Calculated properties

Calculations on AuIn2 (Fm-3m) (+1.8% shear strain between [001] and [110]) with r2SCAN yield an energy relative to the unstrained cell of 0.136 meV/atom and a shear stress of 0.256 GPa.

With HSE06, we obtain for Co4 Ru3 Sn2 (P-3m1, no. 164) (in the unit cell of Fe3Co4Sn2) a calculated band gap of 0.00 eV.

With rVV10, we obtain for C6H4F4Br2P2 (P-1, no. 2) a volume of 15.2 Å³ per atom.

With BEEF-vdW, we obtain for Hf2 Se4 Te2 Zr1 (Cm, no. 8) (at p = 4 GPa) a density of states within about 0.2 eV of the Fermi level of 0.188 states/eV per atom.

Calculations on Ag1 Bi1 Cu1 K4 Sb1 (Cm, no. 8) (ε_[001] = +1%, uniaxial) with r2SCAN yield a hole mass (harmonic mean over directions) of 1.368 m_e, an energy relative to the unstrained cell of 0.162 meV/atom and a uniaxial stress, positive in tension of 0.184 GPa.

Calculations on C4 F6 (R-3m, no. 166) ((0001) plane strained biaxially by +2%) with PBEsol+D3(BJ) yield a calculated smallest direct gap of 5.635 eV.

With r2SCAN, we obtain for ZrNi2Cu (I4/mmm) an energy of formation of -0.31 eV per atom.

With mBEEF, we obtain for Au1 Mg3 Rh4 (I41/amd, no. 141) a density of states within about 0.4 eV of the Fermi level of 0.789 states/eV per atom.